First-principles data

With RPBE at r2SCAN's lattice, we obtain for Ge on C's site next to interstitial H in C [Fd-3m] (charge +1, C1 symmetry) a H–C separation averaged over 2 neighbours of the defect's hydrogen atom (96-site supercell, single-k-point sampling) of 1.145 Å.